Calculated properties

Nb2Mo3S7Se3, neutral S vacancy (site 6 of 7) in a sheet, 30-atom cell, from the pure elements
functional: HSE06
remark: doubtful: it includes the strain energy of another functional's geometry
formation energy: 3.14 eV

rhombohedral Ca₂ZrPbO₆ (R3, rhombohedral), neutral interstitial Pb, pure-element reservoirs, 40-atom supercell
functional: r2SCAN
formation energy: 4.29 eV

Cu2MoSe4 (I-42m), neutral Cu vacancy, 35-atom cell, from the pure elements
functional: PET-OMat-S (machine-learned potential)
remark: doubtful: it includes the strain energy of another functional's geometry
formation energy: 0.94 eV

cubic Sr₃Ta₄O₁₂ (Im3̄, cubic), neutral Ta vacancy, pure-element reservoirs, 38-atom supercell
functional: MACE-MPA-0 (machine-learned potential)
formation energy: 4.67 eV

rhombohedral Al₇P₃As₄ (R3m, rhombohedral), neutral antisite Al on the As sublattice (site 2 of 4), pure-element reservoirs, 56-atom supercell
functional: HSE06
remark: doubtful: it includes the strain energy of another functional's geometry
formation energy: 4.07 eV

trigonal Sr₂MgS₃ (P3̄m1, trigonal), neutral Li at an interstitial site, pure-element reservoirs, 24-atom supercell
functional: HSE06
remark: doubtful: it includes the strain energy of another functional's geometry
formation energy: 1.79 eV

LaCu7O12 (Im-3), neutral O vacancy, 40-atom cell, from the pure elements
functional: MACE-MPA-0 (machine-learned potential)
formation energy: 0.96 eV

tetragonal Ta₃Mo₃C₄ (P4mm, tetragonal), neutral Ta vacancy (site 1 of 3), pure-element reservoirs, 40-atom supercell
functional: PET-OMat-S (machine-learned potential)
formation energy: 4.27 eV

TaRu5 (C2/c), neutral Ta-on-Ru antisite (next to 10 Ru and 2 Ta), 36-atom cell, Ru-rich
functional: HSE06
remark: doubtful: it includes the strain energy of another functional's geometry
formation energy: -0.24 eV

cubic KTaO₃ (Pm3̄m, cubic), neutral interstitial O, pure-element reservoirs, 40-atom supercell
functional: LDA
remark: doubtful: it includes the strain energy of another functional's geometry
formation energy: 1.25 eV

LaCoNi (P-6m2), neutral N interstitial, 24-atom cell, from the pure elements
functional: r2SCAN
remark: doubtful
formation energy: -1.58 eV

tetragonal MnPd₉Ga₂ (P4/mmm, tetragonal), neutral Pd vacancy (site 3 of 4), pure-element reservoirs, 48-atom supercell
functional: r²SCAN+rVV10
remark: not the ground state; doubtful: it includes the strain energy of another functional's geometry
formation energy: 1.20 eV